First-principles data

DFT (LDA) run on rhombohedral C1 Ga1 Sc2 [R3m] finished: E_form = -0.57 eV/atom
hybrid DFT (HSE06) run on TiWVC3 [P3m1] finished: elastic stiffness c33 = 589.4 GPa, elastic stiffness c44 = 244.9 GPa, Poisson's ratio (Voigt–Reuss–Hill average) = 0.229, longitudinal wave velocity of the polycrystalline aggregate = 8.344 km s⁻¹, polycrystalline transverse sound velocity = 4.947 km s⁻¹, Debye temperature from elastic constants = 767.4 K
PET-OMat-S (machine-learned potential) run on trigonal Bi2 Ga1 In2 P1 [P3m1] (remark: metallic, and in good metals electrons carry most of the heat; the lattice part leaves out scattering by electrons, so may be too high) finished: lowest zone-center optical phonon frequency (negative if imaginary) = 21.78 cm^-1, average lattice thermal conductivity at room temperature = 1.773 W/m·K, lattice thermal conductivity κ⊥ (normal to c) at room temperature = 1.939 W/m·K, c-axis lattice thermal conductivity at room temperature = 1.441 W/m·K, lattice thermal conductivity (κxx + κyy + κzz)/3 at room temperature with one isotope per element = 1.776 W/m·K
revM06 run on orthorhombic Al1 B1 Ga1 N3 [Imm2] finished: calculated band gap = 6.06 eV
hybrid DFT (HSE06) run on orthorhombic Nb1 W1 Zr1 [Imma] finished: calculated band gap = 0.00 eV
SevenNet-l3i5 (machine-learned potential) run on tetragonal Al1 Si1 Y1 [I41md] finished: E_form = -0.63 eV/atom
hybrid DFT (HSE06) run on monoclinic ordered Hg0.25Zn0.25Cd0.5S0.25Se0.75 [Cm] finished: average nearest-neighbor distance around Zn (CN = 4) = 2.466 Å, average nearest-neighbor distance around Cd (CN = 4) = 2.628 Å
vdW-DF-cx run on ScFBrI [R3m] finished: cell volume per atom = 22.9 Å³ per atom
rVV10 run on hexagonal GaS, +3.6% shear, axes [1-100] and [0001] (remark: without LO-TO splitting) finished: highest-frequency Γ mode without LO–TO splitting = 344 cm^-1; vs measured: unstrained GaS (β, P63/mmc): highest zone-centre phonon = 357.6 cm⁻¹ (298 K, A1g mode, Raman)
optPBE-vdW run on monoclinic As6 Ge3 Hg1 Zn2 [C2] finished: cell volume per atom = 25.0 Å³ per atom
DFT (r2SCAN) run on orthorhombic Mg1 S4 Si1 Zn1 [Imma] (remark: doubtful) finished: static dielectric constant = 19.8
DFT (r2SCAN) run on tetragonal Al1 Cr2 Mn3 [P4/mmm], +3% biaxial strain parallel to (001) finished: cell volume per atom = 11.7 Å³ per atom
PET-MAD-S 1.6+D3(BJ) (machine-learned potential) run on tetragonal Ca2 Li1 N1 S1 [P4/mmm] finished: E_form = -1.51 eV/atom
optPBE-vdW run on monoclinic As2 B2 Ga2 P1 Sb1 [P2] finished: E_form = 0.07 eV/atom
DFT (r2SCAN) run on rock-salt TaC [Fm-3m], +3% uniaxial strain along [111] (remark: doubtful) finished: E_strained − E_unstrained = 13.68 meV atom⁻¹
r2SCAN+D3(BJ) run on trigonal ordered SnS1.5Te0.5 [P-3m1], +0.5% biaxial strain parallel to (0001) finished: lattice parameter a = 7.576 Å, c = 6.235 Å, D_calc = 4.943 g/cm^3, mean NN distance = 2.649 Å, shortest S–neighbor distance in the first coordination shell = 2.606 Å, distance from S to its farthest first-shell neighbor = 2.607 Å